Simulation summary

Formula, Functional, Remark, "Enthalpy of activation at 298 K (singlet pathway, from separated reactants) [kJ/mol]"
the gas-phase protolysis GeCl3OH + H2O → GeCl2(OH)2 + HCl, PW6B95-D3(BJ)//ωB97X-D3(BJ), the same calculation in ωB97M-V missed its lab check on activation energies, 67.8
the gas-phase protolysis Al(CH3CH(CH3)O)(CH3)2 + HBr → Al(CH3CH(CH3)O)(CH3)Br + CH4, r²SCAN-D4//ωB97X-D3(BJ), the same calculation in ωB97M-V missed its lab check on activation energies, -12.3
"RhH(CO)3 + PH3 → RhH2(PH2)(CO)3 (gas phase, oxidative addition)", ωB97M-V//ωB97X-D3(BJ), this method missed its lab check on activation energies, 5.3
gas-phase silylation reaction Mo(N(CH3)2)4 + Si2H6 → Mo(N(CH3)2)3(SiH3) + SiH3N(CH3)2, ωB97M-V//ωB97X-D3(BJ), not checked against measurements, 62.6